DFT results

Task: estimate the DFT (r2SCAN) result for Y3IrIn5 (P-62m).
Answer: bulk modulus 78 GPa

Task: estimate the r2SCAN+rVV10 result for triclinic C4H10K2O12P4Zn2 (P-1).
Answer: bulk modulus 39 GPa

Q: What does r2SCAN+U give for triplite (manganese(II) phosphate fluoride)?
A: The bulk modulus is 111 GPa.

Task: estimate the DFT (r2SCAN) result for monoclinic Bi2RhCoTi2 (Pm).
Answer: bulk modulus 136 GPa

Task: estimate the DFT (r2SCAN) result for LiAsF6 (R-3).
Answer: bulk modulus 22 GPa

Q: What does DFT (r2SCAN) give for monoclinic MoSrBa2O6 (P2_1/c)?
A: The bulk modulus is 111 GPa.

Q: What does DFT (r2SCAN) give for Mg5Hf3 (P4/mmm)?
A: The bulk modulus is 52 GPa.

Q: What does DFT (r2SCAN) give for tetragonal PdRh6Ru (P4/mmm)?
A: The bulk modulus is 275 GPa.

Task: estimate the DFT (r2SCAN) result for Pd8Si2Te (C2/m).
Answer: bulk modulus 150 GPa

Task: estimate the DFT (r2SCAN) result for SrLaPd4In2 (P-6m2).
Answer: bulk modulus 64 GPa

Task: estimate the DFT (r2SCAN) result for tetragonal Ru5Ta2TiB2 (P4/mbm).
Answer: bulk modulus 291 GPa

Task: estimate the DFT (r2SCAN) result for Nb6InSn (Pm-3).
Answer: bulk modulus 166 GPa